Pt9Si2As6 (space group Fm-3m) by r2SCAN+rVV10 -> theoretical density 11.65 g cm⁻³, E_compound − E_competing phases 239 meV/atom, atomisation energy per atom 5.24 eV/atom, total DOS at the Fermi energy 0.49 per eV per atom
gold aluminum oxide (Au2Al3O6) (space group P-62m) by DFT-r2SCAN -> theoretical density 7.41 g cm⁻³, E_compound − E_competing phases 92 meV/atom, atomisation energy per atom 5.35 eV/atom, total DOS at the Fermi energy 0.27 per eV per atom
Ba2Fe2O5 (space group P21) by r2SCAN+U -> theoretical density 5.65 g cm⁻³, E_compound − E_competing phases 27 meV/atom
strontium ruthenium silicide (SrRuSi) (space group P4/nmm) by DFT-r2SCAN -> theoretical density 4.70 g cm⁻³, atomisation energy per atom 4.90 eV/atom, total DOS at the Fermi energy 0.281 per eV per atom
LiMg2IrAg2 (space group P-3m1) by DFT-r2SCAN -> theoretical density 8.10 g cm⁻³, E_compound − E_competing phases 66 meV/atom, atomisation energy per atom 3.17 eV/atom, total DOS at the Fermi energy 0.36 per eV per atom
LaPd6Sn intermetallic (space group P4/mmm) by DFT-r2SCAN -> theoretical density 10.76 g cm⁻³, E_compound − E_competing phases 19 meV/atom, atomisation energy per atom 4.62 eV/atom, total DOS at the Fermi energy 0.24 per eV per atom
Cu2AuZn3 intermetallic (space group Immm) by DFT-r2SCAN -> theoretical density 10.61 g cm⁻³, E_compound − E_competing phases 10 meV/atom, atomisation energy per atom 2.75 eV/atom, total DOS at the Fermi energy 0.25 per eV per atom
magnesium nickel oxide (MgNi4O8) (space group R-3m) by r2SCAN+U+rVV10 -> theoretical density 4.83 g cm⁻³, E_compound − E_competing phases 69 meV/atom